{"compound": "Nb₂CuC MAX phase(112̄0) surface", "system": "7.8 Å film", "method": "r2SCAN", "surface energy [J/m²]": 2.2}
{"compound": "NiZn₂Al₆(101̄0) surface", "space_group": "No. 189", "system": "6.0 Å film", "method": "HSE12s", "remark": "doubtful: it includes the strain energy of another functional's geometry", "surface energy [J/m²]": 0.9}
{"compound": "MoRu₂(0001) surface", "space_group": "No. 194", "system": "13.0 Å film", "method": "HSEsol", "remark": "doubtful: it includes the strain energy of another functional's geometry", "surface energy [J/m²]": 2.3}
{"compound": "Pd₂Ge₃(001) surface", "space_group": "No. 62", "system": "6.3 Å film", "method": "PBEsol", "surface energy [J/m²]": 1.1}